| Crystal | Case | Theory | Remark | Result |
|---|---|---|---|---|
| reaction Ru(Me-amd)2(CO)2* → Ru(Me-amd)(CO)2* + Me-amd* on Ru(0001) precovered with 3.8 NH per nm² | 1.59 nm² cell, Me-amd: N,N'-dimethylacetamidinate | harmonic transition-state theory on RPBE//rev-vdW-DF2 | the barrier may be far too high, as the path may not begin at the reactant's lowest pose; DFT didn't follow the whole path; may be too fast, as any rise to the separated fragments isn't counted; the reactant is unbound in this method, so this means little | decadic logarithm of the forward rate coefficient in s⁻¹ at 200 °C 12.5; decadic logarithm of the forward rate coefficient in s⁻¹ at 300 °C 12.8; decadic logarithm of the forward rate coefficient in s⁻¹ at 400 °C 13.0 |
| reaction Ni(acac)2* → Ni(acac)* + acac* on Ni/Si-terminated NiSi(111) precovered with 3.9 I per nm² | 1.54 nm² cell, acac: acetylacetonate | harmonic transition-state theory on optB88-vdW//rev-vdW-DF2 | the same calculation in rev-vdW-DF2 missed its lab check on clean surfaces' barriers; no saddle, and the path may rise further; may be too fast, as any rise to the separated fragments isn't counted; DFT didn't follow the whole path | decadic logarithm of the forward rate coefficient in s⁻¹ at 200 °C 10.4; decadic logarithm of the forward rate coefficient in s⁻¹ at 300 °C 10.8; decadic logarithm of the forward rate coefficient in s⁻¹ at 400 °C 11.2; log10 of the reactive sticking probability at 300 °C, assuming no blocking by the layer 0.0 |
| reaction Mo((CH3)3CN)2(N(CH3)2)2* → Mo((CH3)3CN)2(N(CH3)2)* + N(CH3)2* on Si-terminated tetragonal MoSi2(112) precovered with 4.8 CH3 per nm² | 1.65 nm² cell | harmonic transition-state theory on optB88-vdW//rev-vdW-DF2 | the same calculation in rev-vdW-DF2 missed its lab check on clean surfaces' barriers; the surface itself rearranges; the layer rearranges into a higher form than its reference, and a lower one may exist; may be too fast, as any rise to the separated fragments isn't counted | decadic logarithm of the forward rate coefficient in s⁻¹ at 200 °C -12.6; decadic logarithm of the forward rate coefficient in s⁻¹ at 300 °C -9.1; decadic logarithm of the forward rate coefficient in s⁻¹ at 400 °C -6.6; log10 of the reactive sticking probability at 300 °C, assuming no blocking by the layer -20.8 |
| breakup of surface-bound CH$_3$N into an adsorbed CH$_3$ fragment and one nitrogen adatom on the scandium/silicon-terminated (010) face of ScSi (c the shortest axis, b the longest) | - | harmonic transition-state theory on RPBE//rev-vdW-DF2 | - | decadic logarithm of the forward rate coefficient in s⁻¹ at 200 °C -1.3; decadic logarithm of the forward rate coefficient in s⁻¹ at 300 °C 1.4; decadic logarithm of the forward rate coefficient in s⁻¹ at 400 °C 3.3; common logarithm of the rate constant of the back reaction in s⁻¹ per site, at 300 °C and unit coverages -4.6 |
| loss of one H atom from adsorbed CH$_2$N to the Al/Ru-terminated RuAl(110) surface, leaving HCN* and H* | - | harmonic transition-state theory on rev-vdW-DF2 | this method missed its lab check on barriers | decadic logarithm of the forward rate coefficient in s⁻¹ at 200 °C 6.1; decadic logarithm of the forward rate coefficient in s⁻¹ at 300 °C 7.4; decadic logarithm of the forward rate coefficient in s⁻¹ at 400 °C 8.3; common logarithm of the rate constant of the back reaction in s⁻¹ per site, at 300 °C and unit coverages 3.6 |
| reaction Al(C$_2$H$_5$)$_3$* → Al(C$_2$H$_5$)$_2$* + C$_2$H$_5$* on Al/Ir-terminated IrAl(110) precovered with 2.9 CH$_2$CHCH$_2$ per nm² | 1.02 nm² cell | harmonic transition-state theory on rev-vdW-DF2 | this method missed its lab check on clean surfaces' barriers; an adsorbed state may be short-lived; it may split as it lands; the barrier may be too high, as the path starts above the reactants' lowest state; the layer rearranges into a higher form than its reference, and a lower one may exist; no saddle was found on the path; may be too fast, as any rise to the separated fragments isn't counted | decadic logarithm of the forward rate coefficient in s⁻¹ at 200 °C 0.7; decadic logarithm of the forward rate coefficient in s⁻¹ at 300 °C 2.7; decadic logarithm of the forward rate coefficient in s⁻¹ at 400 °C 4.2 |
| the reaction SiH4* → SiH3* + H* on Si-terminated TaSi2(10-12) precovered with 7.9 Br per nm² | 1.53 nm² cell | harmonic transition-state theory on r2SCAN+rVV10//rev-vdW-DF2 | the same calculation in rev-vdW-DF2 missed its lab check on clean surfaces' barriers; the surface itself rearranges; it may split as it lands; the layer has a lower arrangement that the search missed; the layer rearranges into a higher form than its reference, and a lower one may exist; may include a further rebuilding of the surface; getting through the layer probably has a higher barrier | decadic logarithm of the forward rate coefficient in s⁻¹ at 200 °C -2.3; decadic logarithm of the forward rate coefficient in s⁻¹ at 300 °C -0.2; decadic logarithm of the forward rate coefficient in s⁻¹ at 400 °C 1.3 |
| (CH$_3$)$_3$CNH$_2$* → (CH$_3$)$_3$CNH* + H* on Mo(110) precovered with 2.7 CH$_2$CHCH$_2$/nm² | 1.12 nm² cell | harmonic transition-state theory on optB88-vdW//rev-vdW-DF2 | the same calculation in rev-vdW-DF2 missed its lab check on clean surfaces' barriers; the barrier may be too high, as the path starts above the reactants' lowest state; may be too fast, as any rise to the separated fragments isn't counted | decadic logarithm of the forward rate coefficient in s⁻¹ at 200 °C 5.2; decadic logarithm of the forward rate coefficient in s⁻¹ at 300 °C 6.6; decadic logarithm of the forward rate coefficient in s⁻¹ at 400 °C 7.5 |